Calculated properties

Q: What does GGA-PBEsol give for LaInS2 (space group R-3m)?
A: The ΔH$_f$ is -1.41 eV per atom.

Q: What does PET-MAD-S 1.6 (machine-learned potential) give for alpha-sodium disulfide (space group #189)?
A: The ΔH$_f$ is -1.03 eV per atom.
Experimentally, it has a formation enthalpy of -397.06 kJ/mol for Na2S2 (β, single crystal, 298.15 K).